Formula  Space group  Functional  Result
BaInAlGe2  P3m1  GGA-PBEsol  a-axis lattice constant 4.410 Å; lattice parameter c 7.724 Å; theoretical density 5.416 g/cm^3; mean nearest-neighbor separation 2.787 Å
WPtGe  P4/nmm  r²SCAN  theoretical density 15.39 g/cm^3; mean nearest-neighbor separation 2.762 Å; a-axis lattice constant 2.800 Å; lattice parameter c 12.43 Å; ⟨d⟩ from the Ge site to its 12 NNs 2.923 Å